First-principles data

Crystal & Symmetry & Case & Method & Remark & Result \\
\hline
OH-terminated α-cristobalite SiO₂(101) bearing 4.9 single Si–OH groups per square nanometer & - & adsorbed product of the step O-H* + MoCl5 → O-MoCl4* + HCl, coverage 0.61 per nm² & r2SCAN on r2SCAN+rVV10 geometries & the product may have lower forms & adsorption-induced vacuum level shift ΔE_vac (relative to the surface without adsorbate) 0.10 eV \\
amorphous In-Ga-Zn-O (In:Ga:Zn = 2:2:1) & - & In atom (with a share of the trapped electrons; neighbours O at 2.06, 2.14, 2.20 and 2.28 Å; nearest metal In at 2.74 Å; 3.97 Å from the defect) at interstitial H (charge -1; as a hydroxyl; nearest metals In at 2.6 Å, Ga at 2.7 Å, In at 2.8 Å, In at 2.9 Å and In at 2.9 Å) & DFT (r2SCAN) & such values missed their lab check, which had only other elements; a learned potential made the glass; the structure isn't a minimum in HSE06; metals trap two of the electrons, and in HSE06 such forms are almost never as stable as charge +1; includes a lasting rearrangement of the glass; the sign means little, as η is near 1 & QCC C_Q for In-115 -114 MHz; electric-field-gradient (EFG) asymmetry η 0.85 \\
underdense amorphous InGaZnO₄ of density 5.24 g/cm³ & - & O atom (bonded to 1 In, 1 Ga and 1 Zn; 3.28 Å from the defect) at an O vacancy holding one H (charge -1; as H on metal; the missing O was bonded to 1 In, 1 Ga and 1 Zn; nearest metals Zn at 1.5 Å, Ga at 1.9 Å, In at 2.2 Å, Zn at 2.7 Å and In at 3.1 Å) & HSE06 on r2SCAN geometries & such values missed their lab check; a learned potential made the glass; metals trap two of the electrons, and in HSE06 such forms are almost never as stable as charge +1 & electric quadrupole coupling constant C_Q of the O-17 nucleus 5.07 MHz \\
initially clean Ru(0001) after adsorption of 11.9 H atoms per nm² & - & 0.76 nm² cell & r2SCAN+rVV10 & this method missed its lab check on level shifts & surface work function 5.12 eV; work-function difference, modified minus unmodified surface 0.04 eV \\
m-ZrO₂ & - & tellurium-for-oxygen substitution, on the O site with 4 Zr neighbours at a mean 2.21 Å, net spin 1 μB at charge +3 and 0 μB at charge +2, in a metastable form at charge +2 & hybrid DFT (HSE06) & it has rearranged away from the named sites; one charge is never the lowest (negative U) & offset ΔQ of the potential energy curve minima for charge states +3 and +2 3.31 amu^½ Å; largest shift in atomic position between the relaxed +3 and +2 charge states 0.26 Å \\
amorphous In-Ga-Zn-O (In:Ga:Zn = 1:1:4) & - & O atom (bonded to 1 In and 3 Zn; 3.82 Å from the defect) at interstitial H (charge +1; as a hydroxyl; nearest metals Zn at 2.3 Å, Zn at 2.5 Å, Zn at 2.5 Å, In at 2.6 Å and Ga at 2.7 Å) & DFT (r2SCAN) & not checked against measurements; a learned potential made the glass; without the cell's charged background, about 0.2 eV higher per unit of positive charge; with the core hole its sign may differ & initial-state O 1s core-level binding energy shift relative to the O average in the defect-free film -0.17 eV; initial-state chemical shift of the O 1s XPS binding energy from the same atom's defect-free value 0.05 eV \\
Si₃N₄ (amorphous, 4.3 F and 4.3 NH per nm² of surface) & - & reaction RuO4 → RuO4* (with its Ru=O added across a bond of the surface's Si, which opens), 1.16 nm² cell & HSE06-D3(BJ)//r2SCAN+rVV10 & not checked against measurements; its edge-sharing tetrahedra may be unusually reactive; one patch of a glass that a learned potential made; the slab has a lower form & energy of the adsorbed products relative to the separated reactants, with surface annealing -0.18 eV \\
MoSi₂ & I4/mmm & chromium-for-silicon substitution & RPBE & not checked against measurements & E_f − E_f,min for Cr sites, Mo-rich limit bounded by zero native defect formation energy 0.00 eV; E_f − E_f,min for Cr sites, Si-rich limit bounded by zero native defect formation energy 6.25 eV; ΔE_f relative to the most stable Cr site (midpoint chemical potentials) 2.24 eV \\
I atom adsorbed on the Al-terminated Al₃Ta(110) surface & - & - & rev-vdW-DF2 & this method missed its lab check on binding energies & Gibbs adsorption energy within the harmonic approximation at 200 °C and 10 Pa -1.92 eV; Gibbs adsorption energy within the harmonic approximation at 300 °C and 10 Pa -1.72 eV; Gibbs adsorption energy within the harmonic approximation at 400 °C and 10 Pa -1.51 eV \\
Al dopant on the Hf site at the 180° (010) domain wall in orthorhombic Pca2_1 Hf₀.₅Zr₀.₅O₂ & - & with the tetragonal pattern reversed and the polar layers in register, which is locally Pbca, cations ordered in planes that alternate along c, charge -1, defect at (0, 0, 0) of the non-polar parent's cell, one defect per 53 Å² of wall & HSE06 on r2SCAN+rVV10 geometries & not checked against measurements; uncorrected for its images' field, which can attract the wall & E_b to the domain wall (positive if attractive) 0.002 eV; absolute value of the defect energy difference between the two domains 0.020 eV \\
CH₃C(ads) → CH₃(ads) + C(ads) on Al-terminated RuAl(100) & - & - & rev-vdW-DF2 & not checked against measurements & ΔE_rxn (species adsorbed separately) -0.09 eV \\
HfSiO4 & I41/amd & N on O's site, charge +2, spin 1/2, about C1 symmetry, nucleus: Si with 3 O at 1.59 to 1.60 Å and 1 N at 1.84 Å, 1.84 Å from the atom with the most spin & PBEsol on HSE06 geometries & a lower, rearranged state exists; the isotropic part lacks core polarization & Si-29 contact hyperfine constant 19.4 MHz; anisotropic HF interaction constant b for ²⁹Si (defined by A∥ = a + 2b) 0.15 MHz \\
elementary step TiI* → Ti* + I* on the Si-terminated (111) surface of C54-TiSi₂ & - & - & RPBE//rev-vdW-DF2 & this method puts whole depositions too far uphill & ΔE_rxn (species adsorbed separately) 0.96 eV \\
Pt₂Si & I4/mmm & randomly placed Si atoms on Pt sites, 6.1 per 100 lattice sites, or 9% of the Pt sites & DFT-PBEsol & even the perfect host changes shape in PBEsol, so it may not keep this structure; many defects may have changed form on relaxing; a cell changed shape, which a film might not allow & typical nearest-neighbour Si–Si separation 2.57 Å; typical d_NN(Si→Pt) 2.43 Å; typical nearest-neighbour Pt–Pt separation 2.80 Å \\
the aqueous reaction HF + GeF3(GeH3) → GeF4 + GeH4 & - & undissociated molecules at 1 mol/L in pure water, no explicit solvent & r2SCAN-D4/SMD//B3LYP-D4 & checked against only a few measurements; the continuum hydrates HF too weakly & Gibbs free energy of reaction at 25 °C 25.8 kJ mol⁻¹ \\
gas-phase reaction FeCpEt(CO)2 → FeCpEt(CO) + CO & - & - & r2SCAN-D4//PBE0-D3(BJ) & this method missed its lab check; a ground state's spin is unsure & bond-breaking enthalpy at 298 K 159.6 kJ mol⁻¹ \\
AlMe2Cl adsorbed on Si(111), with one F on each top Si atom & - & coverage 0.87 per nm², reacted: AlC2H6FCl (with F from the surface, on Si) & rev-vdW-DF2//r2SCAN+rVV10 & not checked against measurements; an idealized termination; counts from the monomer, though the vapour can be largely dimers; other products may be lower & adsorption energy of the reacted state relative to the gas-phase molecule (negative if exothermic) -0.64 eV \\
aqueous-phase hydrolysis of the Si-N linkage by water in the Si(NH₂)₃-N(CH₃)₂ cluster representing SiCN & - & 3 further explicit waters, in pure water, associative path & ωB97M-V/C-PCM//B3LYP-D4 & this method missed its lab check; ωB97M-V's Si-N barriers are far below those from measured etch rates & overall free-energy barrier ΔG‡ (25 °C, largest climb from the reactants or any earlier minimum) 65.8 kJ mol⁻¹; log₁₀(k_TST/s⁻¹) per bond (pure H₂O, 25 °C) 1.3 \\
rutile cell of 8 TiO₂ formula units with 1 Ti replaced with Mg and 1 O atom removed & - & lowest arrangement found, (110) film clamped to the lattice of SnO2, space group P1, the ideal rutile cell's axes a ≤ b, single domain at 0 K and fixed strain & DFT-PBEsol & the same calculation in r2SCAN+rVV10 missed its lab check; for one orientation of the dopants; the cell is polar, so this may be a frozen ferroelectric's response; undoped rutile TiO2 comes out much too soft & minimum eigenvalue of the total (electronic + ionic) dielectric tensor 27.5; principal static dielectric constant ε_2 (ε_1 ≤ ε_2 ≤ ε_3) 32.6; largest principal static dielectric constant 53.7 \\
Si–O bond cleavage in SiF₃-OSi(OH)₂F (a cluster model of SiO₂) by OH⁻ in aqueous solution & - & 3 further explicit waters, etchant at 1 mol/L, associative path & ωB97M-V/SMD//B3LYP-D4 & this method missed its lab check & Gibbs energy of the fourth transition state relative to the separated reactants (Si-O breaks and 3 H transfers, 25 °C) -27.9 kJ/mol; G(product complex) − G(separated reactants) at 25 °C -90.5 kJ mol⁻¹ \\
Ta(HBr)(NH)* → Ta(NH)* + HBr* on TaN(101̄1) (ε phase, N-term.) & - & - & optB88-vdW//rev-vdW-DF2 & the same calculation in rev-vdW-DF2 missed its lab check & forward barrier E_a,fwd, referenced to the adsorbed reactant 0.12 eV \\
the reaction CH3CH2C(O)CHCHCHCH* → CH3CHC(O)CHCHCHCH* + H* on Rh(111) & - & - & rev-vdW-DF2 & - & TS C···H distance (bond cleavage) 1.42 Å; imaginary frequency of the transition state (magnitude, rigid slab) 653 cm^-1; Bader charge on the adsorbate in the transition state (net) -0.60 e; zero-point energy correction to the forward activation energy -0.18 eV \\
free-standing (100) slab of antipolar orthorhombic (Pbca) Hf₀.₅Zr₀.₅O₂ with 6 cation layers & - & indexed on a 10.0 × 5.2 × 5.1 Å cell, Hf and Zr in alternate planes, with 4 H2O taken up on each face per 27 Å² cell & HSE06 on r2SCAN+rVV10 geometries & this method missed its lab check; some molecules are loosely bound and turn easily; sensitive to the arrangement of H; the k-mesh can miss a band edge & average bulk-referenced IP of the two surfaces 8.78 eV \\
Ta at the Σ5 (310)[001] symmetric tilt grain boundary in fcc Cu & - & substituting for Cu, 2.47 solute atoms per nm² & DFT (r2SCAN) & - & shortest tantalum-copper distance 2.64 Å; q_Bader(Ta solute) 1.30 e; dilation normal to the GB plane relative to the clean GB 0.06 Å \\